First-principles data

## CdAs2 [Pna21, orthorhombic], V_As^0 defect (site 1 of 2), supercell size: 24 atoms, chemical potential limit: Cd-rich
r2SCAN+rVV10 results
energy of formation: 1.75 eV

## AuCo3N [Pm-3m, cubic], V_Au^0 defect, vs. pure elements, 35 atoms/cell
r2SCAN results
energy of formation: 1.12 eV

## Al5PAs2Sb2 [R3m, rhombohedral], Sb_As^0 defect (site 1 of 2), vs. pure elements, 70 atoms/cell
r2SCAN results
energy of formation: 0.72 eV

## NbRuPt2 [P4/mmm], neutral Nb-on-Ru antisite, 32-atom cell, from the pure elements
r2SCAN+SOC results
energy of formation: -0.03 eV

## hexagonal Laves phase Ir2Mg, V_Ir^0 defect (6-fold site), supercell size: 36 atoms, chemical potential limit: Ir-rich
optPBE-vdW results
remark: doubtful: it includes the strain energy of another functional's geometry
energy of formation: 2.04 eV

## ordered InAs0.2Sb0.8 [Cm, monoclinic], V_In^0 defect (site 2 of 5), vs. pure elements, 30 atoms/cell
r2SCAN results
remark: doubtful
energy of formation: 2.76 eV

## LaRh2P2 [P3221], neutral Rh-on-P antisite, 30-atom cell, from the pure elements
PBEsol results
energy of formation: 2.38 eV

## W2SSeTe2 [P3m1, trigonal], V_Se^0 defect, vs. pure elements, 24 atoms/cell
LDA results
remark: doubtful: it includes the strain energy of another functional's geometry
energy of formation: 3.63 eV

## ordered LaTe0.75S0.25 [R-3m, rhombohedral], V_S^0 defect, vs. pure elements, 32 atoms/cell
r2SCAN results
energy of formation: 5.36 eV

## Y6SiTe3S2 [C2/m, monoclinic], V_Y^0 defect (site 2 of 2), vs. pure elements, 36 atoms/cell
rev-vdW-DF2 results
remark: doubtful: it includes the strain energy of another functional's geometry
energy of formation: 2.26 eV

## HfZr2V2N5 [R-3m], neutral N vacancy (next to 6 Zr), 40-atom cell, from the pure elements
PBEsol results
remark: doubtful
energy of formation: 3.31 eV

## ordered Zr0.25Ti0.75Se2, Zr_Ti^0 defect in a sheet, vs. pure elements, 36 atoms/cell
LDA results
remark: doubtful: it includes the strain energy of another functional's geometry
energy of formation: -0.82 eV

## BaPdGa6 [P4/mmm], neutral Ga-on-Pd antisite, 32-atom cell, from the pure elements
PBEsol results
energy of formation: 1.22 eV

## Al2Ga2InP5 [Cm, monoclinic], V_Ga^0 defect (site 1 of 2), vs. pure elements, 30 atoms/cell
PBEsol results
energy of formation: 4.62 eV

## OsZrAs [P31m, trigonal], V_As^0 defect (next to 3 Os and 6 Zr), vs. pure elements, 27 atoms/cell
MS-PBEl results
remark: doubtful: it includes the strain energy of another functional's geometry
energy of formation: 3.47 eV

## InNi4Y [F-43m, cubic], V_Ni^0 defect, vs. pure elements, 24 atoms/cell
r2SCAN+rVV10 results
energy of formation: 1.55 eV